Simulation summary

SrYPb₆ [Fm3̄m, #225]; SCAN (remark: doubtful); mixing energy relative to YPb₃ and SrPb₃ in the Pm3̄m structure: 1.109 meV/atom